DFT results

| Formula | Space group | Method | Result |
|---|---|---|---|
| NbW5 | Cmmm | r2SCAN | mean atoms-in-molecules (AIM) charge on Nb 0.83 e; mean atoms-in-molecules (AIM) charge on W -0.17 e |
| C19H14NP | P-1 | r²SCAN+rVV10 | mean atoms-in-molecules (AIM) charge on C -0.07 e; mean atoms-in-molecules (AIM) charge on H 0.07 e; mean atoms-in-molecules (AIM) charge on P 1.70 e; mean atoms-in-molecules (AIM) charge on N -1.27 e |
| Cr5Te6Se2 | C2/m | r2SCAN | mean atoms-in-molecules (AIM) charge on Cr 1.04 e; mean atoms-in-molecules (AIM) charge on Te -0.61 e; mean atoms-in-molecules (AIM) charge on Se -0.78 e |
| C13H8AgF3N2O3S2 | P-1, No. 2 | r²SCAN+rVV10 | mean atoms-in-molecules (AIM) charge on Ag 0.66 e; mean atoms-in-molecules (AIM) charge on C 0.27 e; mean atoms-in-molecules (AIM) charge on O -1.39 e; mean atoms-in-molecules (AIM) charge on N -1.29 e; mean atoms-in-molecules (AIM) charge on H 0.09 e; mean atoms-in-molecules (AIM) charge on S 1.91 e |
| Fe5 Ni7 | C2/m, No. 12 | r2SCAN | mean atoms-in-molecules (AIM) charge on Fe 0.33 e; mean atoms-in-molecules (AIM) charge on Ni -0.24 e |
| Ba1 In6 La1 | Pmm2, No. 25 | r2SCAN | mean atoms-in-molecules (AIM) charge on Ba 1.15 e; mean atoms-in-molecules (AIM) charge on La 1.34 e; mean atoms-in-molecules (AIM) charge on In -0.42 e |
| Ra(OH)2·H2O | Pmc2_1, No. 26 | r²SCAN+rVV10 | mean atoms-in-molecules (AIM) charge on Ra 1.67 e; mean atoms-in-molecules (AIM) charge on O -1.33 e; mean atoms-in-molecules (AIM) charge on H 0.58 e |
| NaLa2USe6 | R3 | r²SCAN+rVV10 | mean atoms-in-molecules (AIM) charge on Na 0.85 e; mean atoms-in-molecules (AIM) charge on La 1.89 e; mean atoms-in-molecules (AIM) charge on U 2.02 e; mean atoms-in-molecules (AIM) charge on Se -1.11 e |